Rb3CrH6 [Fm-3m, no. 225] by N12 => arithmetic mean of the Voigt and Reuss shear moduli 11.84 GPa, Young's modulus (Voigt–Reuss–Hill average) 30.05 GPa, elastic tensor component C11 47.53 GPa, elastic tensor component C12 8.70 GPa, elastic tensor component C44 8.41 GPa, maximum spin magnetic moment on a single atom 2.798 μ_B
In2GaBN4 [I-42m, no. 121] by PBEsol => arithmetic mean of the Voigt and Reuss shear moduli 93.84 GPa, Young's modulus (Voigt–Reuss–Hill average) 240.9 GPa, elastic tensor component C11 261.3 GPa, elastic tensor component C12 139.0 GPa, elastic tensor component C13 145.4 GPa
Ruddlesden-Popper Sr2TiO4 by PBEsol => arithmetic mean of the Voigt and Reuss shear moduli 80.42 GPa, Young's modulus (Voigt–Reuss–Hill average) 202.0 GPa, Poisson's ratio (Voigt–Reuss–Hill average) 0.256, aggregate compressional wave velocity V_P 6.955 km s⁻¹, transverse wave speed c_T in a polycrystalline solid 3.983 km s⁻¹, elastic Debye temperature θ_D 554.2 K
NiAgCo3 [Cm, no. 8] by MACE-MPA-0 (machine-learned potential) => arithmetic mean of the Voigt and Reuss shear moduli 57.45 GPa, Young's modulus (Voigt–Reuss–Hill average) 154.2 GPa, Poisson's ratio (Voigt–Reuss–Hill average) 0.342, aggregate compressional wave velocity V_P 5.097 km s⁻¹, transverse wave speed c_T in a polycrystalline solid 2.500 km s⁻¹, elastic Debye temperature θ_D 361.1 K
Y5ScZn6 [Immm] by PET-MAD-S 1.6 (machine-learned potential) => arithmetic mean of the Voigt and Reuss shear moduli 34.12 GPa, Young's modulus (Voigt–Reuss–Hill average) 86.90 GPa, Poisson's ratio (Voigt–Reuss–Hill average) 0.274, aggregate compressional wave velocity V_P 4.444 km s⁻¹, transverse wave speed c_T in a polycrystalline solid 2.481 km s⁻¹, elastic Debye temperature θ_D 293.4 K
Pb2CdSnTe4 [R-3m, no. 166] by PBEsol => arithmetic mean of the Voigt and Reuss shear moduli 20.27 GPa, Young's modulus (Voigt–Reuss–Hill average) 53.35 GPa, elastic tensor component C11 74.85 GPa, elastic tensor component C12 32.72 GPa, elastic tensor component C13 38.20 GPa, elastic tensor component C33 66.68 GPa
RhPd3Cu4 [I4/mmm, no. 139] by MACE-MPA-0 (machine-learned potential) => arithmetic mean of the Voigt and Reuss shear moduli 43.06 GPa, Young's modulus (Voigt–Reuss–Hill average) 117.4 GPa, elastic tensor component C11 247.6 GPa, elastic tensor component C12 44.72 GPa, elastic tensor component C13 136.8 GPa, elastic tensor component C33 157.8 GPa
BaRhRuSn2 [P4/nmm] by SevenNet-l3i5 (machine-learned potential) => arithmetic mean of the Voigt and Reuss shear moduli 8.12 GPa, Young's modulus (Voigt–Reuss–Hill average) 23.59 GPa, elastic tensor component C11 109.4 GPa, elastic tensor component C12 58.08 GPa, elastic tensor component C13 79.45 GPa, elastic tensor component C33 91.94 GPa